Q: What does PET-OMAD-S (machine-learned potential) give for Li2AgSb [F-43m]?
A: The E_form is -0.47 eV atom⁻¹.

Task: estimate the MACE-MPA-0 (machine-learned potential) result for ordered NbAs0.5P0.5 [Pmn2_1, no. 31] (2/2 SL).
Answer: E_form -0.82 eV atom⁻¹

Task: estimate the PET-OMat-S (machine-learned potential) result for In2B2N2SbAs [R3m] (2 + 2 superlattice).
Answer: E_form 0.01 eV atom⁻¹

Q: What does rSCAN give for Ga6P5As [Cm, no. 8] (remark: doubtful: it includes the strain energy of another functional's geometry)?
A: The E_form is -0.50 eV atom⁻¹.